| formula | symmetry | functional | remark | E_mix (ref. SnSe₂O₆ and TiSe₂O₆, both P21/c) [meV/atom] |
|---|---|---|---|---|
| TiSnSe4O12 | P-1 | PBE | doubtful: it includes the strain energy of another functional's geometry | 0.305 |